InAuCa in Pnma | DFT-r2SCAN | surface energy of the lowest termination of the easiest face 0.74 J/m² | work function of the lowest termination of the easiest face 3.46 eV
Pt₄Sr₂Si₂AsP in I4̄m2 | DFT-r2SCAN | net moment 0.0 μB per atom